Computed values

Task: estimate the r2SCAN+rVV10 result for a surface Ti atom (bonded to 5 N, and to O of the adsorbate; level with the adsorbate-free surface's top heavy atom; one of 3 alike) beside reacted MeSO3H (split into CH3O2S (on Ti) and OH (on Ti)) on clean TiN(100) (adsorbate coverage of 0.86 per nm²) (remark: other products may be lower).
Answer: distance from Ti to its nearest bonded N neighbour 2.11 Å, longest Ti–N bond length 2.14 Å and bond length between surface Ti and adsorbate O 2.08 Å